hcp Sc [P63/mmc, #194], at 4 GPa by PBEsol -> θ_D from elastic constants 397.9 K; vs observed: Sc (P63/mmc) at ambient pressure: Debye temperature 360 K (calorimetric, low-temperature limit)
CrB-type CaSi [Cmcm, #63] by PBEsol -> θ_D from elastic constants 472.5 K
MoGe [P-6m2, #187] by PBEsol -> θ_D from elastic constants 438.3 K
MgLi2O2 [P-3m1, #164] by PBE+D3(BJ) -> θ_D from elastic constants 933.1 K
La3ScP4 [Pm-3m, #221] by PBEsol -> θ_D from elastic constants 351.3 K
AlBAs2 [P-4m2, #115] by PBE -> θ_D from elastic constants 476.0 K
HfNi2Si2 [Fmmm] by PET-OMAD-S (machine-learned potential) -> θ_D from elastic constants 393.7 K
Mg3As2 [C2/m, #12] by PET-OMAD-S (machine-learned potential) -> θ_D from elastic constants 318.3 K